La₂ZnC₂ [I4/mmm], on the lattice of MgLa2C2
functional: AM05
density of states within about 0.2 eV of the Fermi level: 0.646 states/eV per atom

Au3InBi [P3m1], +3% biaxial strain in the (0001) plane
functional: WC
density of states within about 0.2 eV of the Fermi level: 0.350 states/eV per atom
mean in-plane stress, positive in tension: 3.497 GPa

GaCoSrO₆ [P312], on the lattice of SrIrGaO6
functional: r²SCAN
density of states within about 0.2 eV of the Fermi level: 0.683 states/eV per atom
spin polarisation near the Fermi level: -100 %
largest spin moment on one atom: 1.384 μB

In₃Pt₇ [C2/m], +1.6% uniaxial strain along [010]
functional: AM05
density of states within about 0.2 eV of the Fermi level: 0.558 states/eV per atom

δ-titanium hydride, +1% uniaxial strain along [110]
functional: LDA
density of states within about 0.2 eV of the Fermi level: 0.437 states/eV per atom
mean Fermi velocity: 2.231 10⁵ m/s
energy relative to the unstrained cell: -1.671 meV/atom
uniaxial stress, positive in tension: -1.671 GPa

Zn₅S₂Se₂Te [P1̄]
functional: GGA-PBEsol
density of states within about 0.2 eV of the Fermi level: 0.116 states/eV per atom

Ti2PdNiSi4 [Pm]
functional: r²SCAN
density of states within about 0.2 eV of the Fermi level: 0.375 states/eV per atom

Y₂AsSb [P3m1], at 1.5 GPa
functional: HSE
density of states within about 0.2 eV of the Fermi level: 0.111 states/eV per atom

CuAgBr₆ [R3̄]
functional: GGA-PBEsol
density of states within about 0.2 eV of the Fermi level: 0.974 states/eV per atom

In₂Ni₃Te₂ [C2/m], on the lattice of Ni3Bi2Te2
functional: GGA-PBEsol
density of states within about 0.2 eV of the Fermi level: 0.575 states/eV per atom

InCo₇ [Fm3̄m]
functional: r²SCAN
remark: doubtful
density of states within about 0.2 eV of the Fermi level: 0.836 states/eV per atom

purple plague (AuAl₂) [Fm3̄m], -1% biaxial strain in the (111) plane
functional: GGA-PBEsol
density of states within about 0.2 eV of the Fermi level: 0.301 states/eV per atom
mean Fermi velocity: 10.84 10⁵ m/s
energy relative to the unstrained cell: 1.992 meV/atom
mean in-plane stress, positive in tension: -1.736 GPa

Mn2Co4AlGe [P4/mmm], +3% uniaxial strain along [001]
functional: r2SCAN+SOC
density of states within about 0.2 eV of the Fermi level: 0.460 states/eV per atom
largest spin moment on one atom: 3.124 μB
largest orbital moment on one atom, in size: 0.013 μB

TaZrHfSe₆ [R3]
functional: TPSS
density of states within about 0.2 eV of the Fermi level: 0.405 states/eV per atom

CuNi₂Ir₃ [P3m1], on the lattice of Co3Ni2Cu
functional: r²SCAN
density of states within about 0.2 eV of the Fermi level: 0.979 states/eV per atom

BiZnCaSb [I4/mmm], +0.5% biaxial strain in the (100) plane
functional: HSE
density of states within about 0.2 eV of the Fermi level: 0.118 states/eV per atom
energy relative to the unstrained cell: 0.294 meV/atom
mean in-plane stress, positive in tension: 0.326 GPa